Calculated properties

According to r2SCAN molecular dynamics, one impact of a neutral 8 eV He atom on adsorbate-free W(100) (incident along the normal, on a line that passes 1.65 Å from W at the top and 1.80 Å from W at the top, slab at 0 K, depths below the host's highest atom, negative above it) (remark: one trajectory, not a mean) has a projectile kinetic energy E$_{k}$ at time 22.4 fs of 0.36 eV, a projectile kinetic energy E$_{k}$ at time 28.7 fs of 3.98 eV, a projectile kinetic energy E$_{k}$ at time 33 fs of 5.78 eV, a projectile kinetic energy E$_{k}$ at time 36.7 fs of 6.65 eV, a projectile kinetic energy E$_{k}$ at time 43.8 fs of 7.19 eV and a projectile kinetic energy E$_{k}$ at time 47.3 fs of 7.25 eV.
At the r2SCAN molecular dynamics level, one impact of a neutral 50 eV Ar atom on Si(100)-2×1 fully covered by F-Si-Si-F dimers (incident along the normal, on a line that passes 1.31 Å from Si 2.5 Å below the top and 0.63 Å from Si 3.9 Å below the top, slab at 0 K, depths below the host's highest atom, negative above it) (remark: one trajectory, not a mean) shows a projectile kinetic energy E$_{k}$ at time 0.8 fs of 50.02 eV, a projectile kinetic energy E$_{k}$ at time 5 fs of 49.94 eV, a projectile kinetic energy E$_{k}$ at time 9.2 fs of 49.55 eV, a projectile kinetic energy E$_{k}$ at time 13.4 fs of 48.71 eV, a projectile kinetic energy E$_{k}$ at time 17.7 fs of 48.29 eV and a projectile kinetic energy E$_{k}$ at time 21.9 fs of 48.36 eV.